Within r2SCAN meta-GGA, Sc2InAlN4 [Pm] (+1% biaxial strain in the (010) plane) is found to have a longest distance from In to its first shell of neighbours of 2.226 Å and a strain normal to the (010) plane of -0.921 %.
ordered InP$_{0.6}$As$_{0.2}$Sb$_{0.2}$ [#8] (under biaxial strain of +1.5% in the (001) plane) was studied in r2SCAN meta-GGA, where its longest distance from In to its first shell of neighbours equals 2.821 Å and its strain normal to the (001) plane equals -1.337 %.
Within HSE06 hybrid DFT, ordered In$_{0.75}$Ga$_{0.25}$P$_{0.75}$As$_{0.25}$ [#8] (under biaxial strain of -1.2% in the (001) plane) is found to have a longest distance from In to its first shell of neighbours of 2.604 Å and a strain normal to the (001) plane of 1.005 %.
MgCu$_{2}$In$_{2}$S$_{5}$ [#8] (under biaxial strain of +3% in the (010) plane) was studied in r2SCAN meta-GGA, where its longest distance from In to its first shell of neighbours equals 2.559 Å and its strain normal to the (010) plane equals -2.216 %.
Within HSE06 hybrid DFT, Ba$_{3}$In$_{2}$As$_{3}$P [#5] (external pressure of 3 GPa) is found to have a longest distance from In to its first shell of neighbours of 2.701 Å and a change in volume of -6.358 %.
Within r2SCAN meta-GGA, AgIn$_{2}$NiBiSb [#5] (external pressure of 2 GPa) is found to have a longest distance from In to its first shell of neighbours of 3.772 Å and a change in volume of -2.632 %.
In3Ga2P3As2 [Imm2] (+2% biaxial strain in the (001) plane) was studied in HSE06 hybrid DFT, where its longest distance from In to its first shell of neighbours equals 2.624 Å and its strain normal to the (001) plane equals -1.968 %.
Within r2SCAN meta-GGA, Al4GaInP2As4 [Cm] (biaxially strained by +2% in the (100) plane) is found to have a longest distance from In to its first shell of neighbours of 2.642 Å and a strain normal to the (100) plane of -0.962 %.
Within r2SCAN meta-GGA, ordered RuAl$_{0.75}$In$_{2.25}$ [#1] (under biaxial strain of -1.2% in the (001) plane) is found to have a longest distance from In to its first shell of neighbours of 3.278 Å and a strain normal to the (001) plane of 0.910 %.
Within r2SCAN meta-GGA, K$_{4}$InI$_{3}$Br$_{2}$ [#12] (under uniaxial strain of +2% in the [010] direction) is found to have a longest distance from In to its first shell of neighbours of 3.521 Å and a mean transverse strain of -0.212 %.
Within HSE06+D3, ScInS$_{3}$ [#11] (under uniaxial strain of +0.75% in the [010] direction) is found to have a longest distance from In to its first shell of neighbours of 2.575 Å and a mean transverse strain of -0.220 %.
ordered In$_{0.2}$Al$_{0.8}$Sb [#44] was studied in r2SCAN meta-GGA, where its longest distance from In to its first shell of neighbours equals 2.826 Å.
ordered InGaS$_{2.5}$Se$_{0.5}$ [#5] (under uniaxial strain of -3% in the [100] direction) was studied in HSE06 hybrid DFT, where its longest distance from In to its first shell of neighbours equals 2.834 Å and its mean transverse strain equals 1.106 %.
In$_{4}$N$_{2}$PSb [#156] (-3% equibiaxial strain in (0001), other strain components zero) was studied in r2SCAN meta-GGA (remark: doubtful: the k-mesh, or the interpolation on it, may be too coarse), where its longest distance from In to its first shell of neighbours equals 2.701 Å.
NaIn$_{2}$GaI$_{4}$ [#10] (under uniaxial strain of -1.5% in the [001] direction) was studied in r2SCAN meta-GGA, where its longest distance from In to its first shell of neighbours equals 3.496 Å and its mean transverse strain equals 0.597 %.
Within r2SCAN meta-GGA, InVO$_{4}$-V (under biaxial strain of +0.75% in the (100) plane) is found to have a longest distance from In to its first shell of neighbours of 2.302 Å and a strain normal to the (100) plane of -0.711 %.